The complex formed by magnesium substituting for gallium and iron substituting for gallium in beta-gallium oxide (global-minimum configuration found for each charge state) was studied in HSE06 (remark: the supercell may bias an open shell's anisotropy; not checked against measurements), where its slope of the formation energy with tensile biaxial strain in the (001) plane (charge 0) equals -38 meV/% and its slope of the formation energy with tensile strain under uniaxial stress along [100] (charge 0) equals -44 meV/%.
Within r²SCAN on HSE06 geometries, the complex formed by boron substituting for magnesium and boron substituting for magnesium in MgO (magnesium oxide) (charge +1, spin 1/2, about C2 symmetry, nucleus: O with 6 Mg at 2.08 to 2.20 Å, 2.79 Å from the atom with the most spin, mean of 2 alike) (remark: this charge is never the stable one; in a test radical the isotropic part was over 25% off the all-electron value) is found to have an isotropic ¹⁷O hyperfine coupling a of -2.18 MHz and an axial ¹⁷O hyperfine coupling b (A∥ = a + 2b) of -0.35 MHz.
Within r²SCAN+rVV10, an isolated Cu adatom on Al(111) under 3% biaxial compressive strain is found to have a distance to the nearest Al atom (at its lowest site) of 2.38 Å, a height above the clean surface's outermost atom (at its lowest site) of 1.74 Å, a Bader charge (at its lowest site) of -1.18 e, a magnitude of its Hirshfeld spin moment (at its lowest site) of 0.00 μB and an energy in the hcp hollow less that in the fcc hollow of 0.000 eV.
A Ga atom (with a share of the trapped electrons; neighbours O at 1.88, 1.91 and 2.00 Å; nearest metal Zn at 2.38 Å; 1.34 Å from the defect) at an O vacancy with one H 4.0 Å away (charge -1; as H on metal; the missing O was bonded to 2 Ga and 2 Zn; the metals nearest to the vacant site are Ga at 1.3 Å, Zn at 1.8 Å, Zn at 2.1 Å, Zn at 3.2 Å and Zn at 3.4 Å) in amorphous oxide of Ga and Zn in the atomic ratio 1:1 was studied in r2SCAN (remark: a learned potential made the glass; metals trap two of the electrons), where its gain of s electrons in the atom's sphere (relative to the same atom without the defect) equals 0.14.
One impact of a neutral 50 eV Ar atom on α-quartz SiO2(0001) with 9.7 geminal silanols per nm², after adding 2.8 HF per nm² (incident along the normal, on a line that passes 1.49 Å from H 2.4 Å above the top and 1.65 Å from O 1.6 Å above the top, slab at 0 K, at the moment of the greatest force on the projectile) was studied in r²SCAN molecular dynamics (remark: the total energy wasn't well conserved; one trajectory, not a mean), where its kinetic energy of the projectile equals 18.57 eV.
Iridium substituting for titanium in rutile (titanium dioxide) (defect charge 0, spin quantum number 1/2, local symmetry approx. C2h) was studied in HSE06, where its net spin on all the Ir atoms equals 0.67 electrons, its net spin on all the O atoms equals 0.33 electrons and its net spin on all the Ti atoms equals 0.00 electrons.
Within r²SCAN molecular dynamics, the recoil ejection of WF from the surface of F/W(110) at a coverage of 3.5 atoms/nm² (kick along the outward normal to the group WF as a whole with ligands that it shared with its neighbours, which has 10 W-W and 1 F-W bonds to the surface and whose W lies 1.57 Å below the highest atom, 0.85 nm² cell at 0 K) (remark: not checked against measurements) is found to have an outward kinetic energy left to the WF once it has escaped (estimated after a recoil of 11.69 eV) of 0.29 eV, an outward kinetic energy left to the WF once it has escaped (estimated after a recoil of 12.33 eV) of 0.87 eV and an outward kinetic energy left to the WF once it has escaped (estimated after a recoil of 15.1 eV) of 3.56 eV.
The complex formed by interstitial fluorine and boron substituting for carbon in 4H-silicon carbide (P63mc) (4H polytype, charge -1, spin 1/2, on the quasi-cubic site of C, about Cs symmetry, nucleus: Si with 3 C at 1.87 to 1.90 Å and 1 B at 1.91 Å, 1.91 Å from the atom with the most spin) was studied in r²SCAN on HSE06 geometries (remark: this charge is never the stable one; the isotropic part lacks core polarization), where its isotropic ²⁹Si hyperfine coupling a equals -13.1 MHz and its axial ²⁹Si hyperfine coupling b (A∥ = a + 2b) equals -7.45 MHz.
Within LAK ΔSCF on r²SCAN geometries, an O atom (bonded to 1 Hf at 2.09 Å and 3 Ti at 2.12 to 2.19 Å; 1.3 Å outside the electrode's outer plane) in a stack of amorphous HfO2 sandwiched between TiN(111) electrodes with 5.2 additional O atoms/nm² (remark: atoms' shifts narrowly missed their lab check; one small model of the interface; the stack has a lower, rebuilt form; the oxide's binding energies are probably too high) is found to have a core-level O 1s binding energy (from the Fermi level, calibrated to one measured line) of 531.35 eV.
the aqueous conversion of [Ce(C4H5NO4)(H2O)6]⁺ (tricapped trigonal prismatic, doublet, ligand bound by 1 amine N and 2 carboxyl O) to [Ce(C4H6NO4)(OH)(H2O)5]⁺ (capped octahedral, doublet, ligand bound by 1 carboxyl O, protonated at amine N) (balanced by liquid water; ligand, in any protonation state: iminodiacetate) was studied in LC-ωPBE-D3(BJ)/SMD//B3LYP-D4 with no outer waters (remark: not checked against measurements; a structure keeps a stray imaginary mode), where its standard Gibbs energy change at 25 °C equals 37.8 kJ/mol.
Ge on Ga's site with added H near the interface of Al2O3 on GaN(0001) (3.5 Å inside GaN from interface 1, Al2O3/GaN on the (0001) Ga face) was studied in TASK (remark: one site in one model; one charge is only metastable; the passivant doesn't stay bonded at the defect; its depth differs with its charge; the same calculation in HSE06 missed its lab check), where its transition level above valence band of GaN (+2/+1) equals 3.97 eV.
Within rev-vdW-DF2, the reaction Si2Cl6* → SiCl2SiCl3* + Cl* on Ni/Si-terminated NiSi(111) precovered with 5.2 Cl per nm² (1.16 nm² cell) (remark: the barrier may be too high, as the path starts above the reactants' lowest state; the layer rearranges into a higher form than its reference, and a lower one may exist; the search may have missed a lower arrangement of the layer) is found to have a Si-Cl distance in the transition state (breaking bond) of 2.34 Å, a magnitude of the transition state's imaginary frequency (rigid slab) of 113 cm-1, a net Bader charge on the adsorbate in the transition state of -0.24 e and a zero-point correction to the forward barrier of -0.02 eV.
interstitial C near the interface of SiO2 on the polar faces of 4H-SiC (model 3) (0.6 Å into the amorphous SiO2 from interface 2, the C face, (000-1), of 4H-SiC against SiO2, bonded to 1 C + 1 O at charge +2, bonded to 1 C + 1 H + 2 Si at charge -2) was studied in r2SCAN (remark: one site in one model; includes a wider rearrangement of the stack; the defect moves or rebonds away from this site; the same calculation in HSE06 missed its lab check), where its effective correlation energy U (charge -1) equals 0.59 eV.
Within HSE06, the complex formed by an oxygen vacancy defect and calcium substituting for lanthanum in rhombohedral lanthanum aluminate (R-3c) (global-minimum configuration found for each charge state) (remark: rough, as the host's stress is far from linear; not checked against measurements) is found to have a lowest principal value of the elastic dipole (positive if it expands the crystal) (charge +1, Fermi level at the valence band top) of -5.4 eV, a middle principal value of the elastic dipole (positive if it expands the crystal) (charge +1, Fermi level at the valence band top) of -2.4 eV and a highest principal value of the elastic dipole (positive if it expands the crystal) (charge +1, Fermi level at the valence band top) of -1.4 eV.
Within LAK on r²SCAN geometries, a Ga atom (bonded to 5 O; 3.74 Å from the defect) at an O vacancy with one H 2.3 Å away (charge -1; as H on metal; the missing O was bonded to 1 In, 2 Ga and 1 Zn; the metals nearest to the vacant site are Ga at 1.6 Å, In at 1.7 Å, Ga at 2.5 Å, Zn at 2.6 Å and In at 3.7 Å) in amorphous In-Ga-Zn oxide (In:Ga:Zn = 1:2:1) (remark: such values missed their lab check; a learned potential made the glass; metals trap two of the electrons, and in HSE06 such forms are almost never as stable as charge +1) is found to have a quadrupole coupling C_Q of ⁷¹Ga of 23.0 MHz.
Within optB86b-vdW on r²SCAN geometries, Fe migration by the vacancy mechanism in ZrB2 (P6/mmm) (on Zr's site, paired with a vacancy of Zr) (remark: the same calculation in r2SCAN missed its lab check; may not be converged with the cell's size) is found to have an activation energy of diffusion at a fixed vacancy concentration of 4.59 eV.
Within RPBE//r²SCAN+rVV10, the reaction Zr(en)* + 4 F* → Zr vacancy + ZrF4(en)(g) (en = ethylenediamine) at a top Zr atom (originally bonded to 6 F) on β-phase ZrF4(100) (1.54 nm² surface cell) (remark: not checked against measurements) is found to have a desorption energy of the etch product of 0.66 eV.
Within PBE0-D3(BJ)/SMD//B3LYP-D4, the aqueous cleavage of the Si-O bond of Si(CH3)(OH)2-OSiH3 (a cluster model of a low-k organosilicate) by OH⁻ (6 further explicit waters, etchant at 1 mol/L, associative path) (remark: this method missed its lab check) is found to have a Gibbs energy barrier at 25 °C (largest rise from the reactants or any minimum reached first) of 67.2 kJ/mol and a log10 of the Eyring rate per bond in s⁻¹ (25 °C, 1 mol/L of etchant) of 1.0.
Within HSE06 on r²SCAN geometries, β-Ga2O3 (C2/m) with 4.17% Re occupancy of the Ga sublattice (N_Re = 1.6×10²¹ cm⁻³) (neutral dopant in a periodic supercell, site coordinated by 6 O, undoped r2SCAN lattice parameters, Cs site symmetry, without SOC) (remark: not checked against measurements) is found to have a magnetic moment per dopant of 2 μB, a magnetic moment on Re of 1.65 μB and a magnetic moment on Re's neighbors of 0.11 μB.
The band of the antisymmetric deformation of CH3 bonded to Si (2 modes per cell) at the reacting site after the step SiH3CH3(g) → SiH2CH3* + H* (at neighbouring atoms of two dimers in one row (bare Ge and bare Ge)) on Si(001)-2×1 surface without adsorbates (cell area 2.4 nm²) was studied in r²SCAN+rVV10 (remark: not checked against measurements; the product may have lower forms), where its infrared intensity (per cell, field normal to the surface) equals 0.1 km/mol.
Within HSE06, O_i point defect near the interface of a-Al2O3 on a-SiO2 (amorphous SiO2 layer, 5.5 Å away from interface 1, bonded to 2 silicon atom(s) when the charge is +1 and 2 when it is -2) (remark: one site in one model; includes a wider rearrangement of the stack; the defect moves or rebonds away from this site; not converged with the cell's size; its depth differs with its charge; this method missed its lab check; includes rebonding) is found to have a mass-weighted displacement ΔQ between the charge states (0/-2) of 30.1 amu^½ Å.
Within LDA, wurtzite ZnO with Y on 4.17% of the cation sites and compensating vacancies on 2.08% of the cation sites (stress-free, one quasi-random Zn45Y2O48 cell) (remark: not checked against measurements) is found to have a lattice constant a of 3.204 Å and a lattice constant c of 5.137 Å.
A Si dangling bond (backed by two Si and one Ge, a centre of the Pb family) with added H near the interface of SiO2 on Si0.75Ge0.25(001) pseudomorphic to Si (0.9 Å from interface 1 on the Si0.75Ge0.25 side) was studied in r2SCAN (remark: one site in one model; a lower structure may be missing; the same calculation in HSE06 missed its lab check), where its passivation reaction energy (negative if exothermic) exchanging atoms with H2 molecules (Fermi level at mid-gap of Si0.75Ge0.25) equals -1.11 eV.
Within HSE06 ΔSCF, an Al atom (bonded to 3 O at 1.74 to 1.77 Å and 1 N at 1.81 Å; bonded to the added N; 0.3 Å into the amorphous InGa3Zn2O8 from the interface) at an O vacancy with added NH (charge 0; 0.6 Å into the amorphous Al2O3 from the interface) in a stack of amorphous Al2O3 film on amorphous InGa3Zn2O8 (remark: atoms' shifts narrowly missed their lab check; one small model of the interface; includes a wider rearrangement of the stack; the frozen core made Al's shifts 12% off in test molecules) is found to have a core-level Al 2p binding-energy shift (relative to the same atom without the defect) of -0.29 eV.